Computed values

PW91 gives LaYAl2O6 (space group R32) an orientationally averaged effective hole mass (harmonic average) of 0.999 mₑ. rev-vdW-DF2 gives 2H-CrSe₂ a unit-cell parameter a of 3.195 Å, a lattice constant c of 12.75 Å, a density of 6.186 g/cm3, a mean nearest-neighbour (NN) spacing of 2.424 Å, a minimum first-shell coordination distance d_min of Cr of 2.424 Å and a longest Cr–neighbour distance in the first coordination sphere of 2.424 Å. r2SCAN meta-GGA gives Ca₂CrO₃F (space group P4/nmm) a magnetic moment of 0.0 μB/atom. r2SCAN meta-GGA gives W₅Ge₃ (space group P6₃/mcm) an electronic DOS in a window of about ±0.4 eV centered on the Fermi energy of 0.655 states/eV per atom.